Computed values

Within rVV10, trifluoroarsine (AsF$_{3}$) (Pna2$_{1}$) (at 4.5 GPa) is found to have an atomic volume of 13 Å3/atom.

Within r2SCAN meta-GGA, ScNbC$_{2}$ (scandium niobium carbide) (R-3m) (on the lattice of TiNbC2) is found to have a mean distance to the closest neighbouring atom of 2.189 Å and a Sc-site bond length averaged over the 6 nearest neighbours of 2.236 Å.

Within DFT (PBEsol), BaPbMo$_{2}$O$_{6}$ (barium lead molybdenum oxide) (Fm-3m) is found to have a polycrystalline transverse sound velocity of 3.084 km/s and a Debye characteristic temperature from elastic data of 441.0 K.

anhydrous calcium sulfate (CaSO$_{4}$) (I4$_{1}$/amd) was studied in PET-OMAD-S (machine-learned potential), where its polycrystalline shear modulus in the Voigt-Reuss-Hill approximation equals 33.07 GPa, its Young's modulus E in the Hill approximation equals 86.58 GPa, its C11 equals 135.8 GPa, its C12 equals 14.69 GPa, its C13 equals 49.57 GPa and its C33 equals 215.6 GPa. In experiments on CaSO4 (anhydrite), the shear modulus is 29.3 GPa (single crystal, 298 K, isotropic aggregate value). In experiments on CaSO4 (anhydrite, Cmcm), the Young's modulus is 79 GPa.

Ta$_{3}$TiV$_{2}$N$_{6}$ (tantalum titanium vanadium nitride) (P-6) was studied in HSE06 hybrid DFT, where its E$_{f}$ equals -1.2 eV atom⁻¹.

MgCdZnSe$_{3}$ (magnesium cadmium zinc selenide) (Cm) was studied in PET-OMAD-S (machine-learned potential), where its polycrystalline shear modulus in the Voigt-Reuss-Hill approximation equals 17.20 GPa, its Young's modulus E in the Hill approximation equals 46.49 GPa, its Poisson's ratio (Hill) equals 0.352, its longitudinal wave speed c$_{L}$ in a polycrystal equals 3.968 km/s, its polycrystalline transverse sound velocity equals 1.898 km/s and its Debye characteristic temperature from elastic data equals 216.1 K.

Hf2MoSb (P4/mmm) was studied in r2SCAN meta-GGA, where its ρλ figure of merit for basal-plane transport equals 14.54 10⁻¹⁶ Ω m² and its ρλ along the c-axis equals 9.161 10⁻¹⁶ Ω m².

LaPdIn$_{2}$Si (lanthanum palladium indium silicide) (Imm2) was studied in DFT (PBEsol), where its atomic volume equals 22 Å3/atom.

Within PET-MAD-S 1.6 (machine-learned potential), Cu$_{2}$Sn$_{2}$AsBiSb$_{2}$ (C2) is found to have an atomic volume of 28 Å3/atom.

Cs$_{2}$Sb$_{2}$SeTe$_{3}$ (P1) was studied in r2SCAN meta-GGA, where its m$_{e}$* equals 0.71 m₀.

La$_{2}$LiCuSi$_{2}$ (lanthanum lithium copper silicide) (P-6m2) was studied in r2SCAN meta-GGA, where its ρ$_{calc}$ equals 5.023 g/cc, its mean distance to the closest neighbouring atom equals 2.756 Å, its lattice constant a equals 4.374 Å, its unit cell dimension c equals 8.070 Å and its Li-site bond length averaged over the 3 nearest neighbours equals 2.525 Å.

Within DFT (PBEsol), Pd$_{5}$Ge (palladium germanide) (C2/m) (on the lattice of Cu5Ge) is found to have a D(E) averaged from about 0.2 eV below to about 0.2 eV above E$_{F}$ of 0.650 states/eV per atom.

LiLaSTe (P3m1) was studied in HISS, where its atomic volume equals 29 Å3/atom.

Mg$_{6}$ZnO$_{7}$ (magnesium zinc oxide) (I4/mmm) (+2.4% biaxial strain in the (110) plane) was studied in DFT (PBEsol) (remark: without LO-TO splitting), where its highest phonon wavenumber at q = 0 (without LO–TO splitting) equals 620 cm^-1.

distrontium silicate (Sr$_{2}$SiO$_{4}$) (P2$_{1}$/m) was studied in MACE-MPA-0 (machine-learned potential), where its bulk modulus B equals 58 GPa.

intermetallic LaNiCuZn (R3m) was studied in r2SCAN meta-GGA, where its ρ$_{ab}$ (phonon-limited, 300 K) equals 28.20 μΩ cm, its phonon contribution to the c-axis resistivity at room temperature equals 70.48 μΩ cm, its EPC constant λ equals 0.698 and its electron MFP at room temperature equals 3.935 nm.